Calculated properties

According to r2SCAN, SrCu2(BO3)2 (I4/mcm) has an E_form of -2.10 eV/atom.
At the r2SCAN+rVV10 level, RhSSb (Pmn2_1) shows an E_form of -0.66 eV/atom.